Computed values

| compound | symmetry | case | method | result |
|---|---|---|---|---|
| Ga2AlPSb2 | I-4m2, No. 119 | - | r2SCAN0 | volume 25 Å3/atom |
| AgCu2I4 | P-42m, No. 111 | ε_biax = -2.4% in the (001) plane | r²SCAN | strain perpendicular to the (001) plane 3.577 % |
| La2CuAu | R-3m | on the lattice of La2PtAu | OFR2 | mean density of states in a window of roughly ±0.2 eV centred on EF 1.715 states/eV per atom; mean magnitude of the group velocity on the Fermi surface 1.998 10⁵ m/s |
| Mo2RhPt | P4/mmm, No. 123 | - | r²SCAN | unit cell dimension a 3.840 angstrom; c lattice constant 4.031 angstrom; density 13.69 g/cc; mean distance to the closest neighbouring atom 2.715 angstrom |